First-principles data

Crystal & Symmetry & Case & Theory & Remark & Result \\
\hline
NbReS4 & - & Ta substituting for Nb in a sheet, 16.7% Ta & PBEsol & - & ionization potential (IP) 5.81 eV \\
SnHgSeTe & R3m, rhombohedral & free-standing 2D crystal, 1L & PBE+D3(BJ) & doubtful & E_vac − E_CBM 4.52 eV \\
Hf₃TiO₈ & Immm, orthorhombic & - & MACE-MPA-0+D3(BJ) (machine-learned potential) & - & average volume per atom 12.0 Å3/atom \\
Mg₂Cd₂ZnHgTe₆ & C2, monoclinic & - & r²SCAN & - & average volume per atom 33.6 Å3/atom \\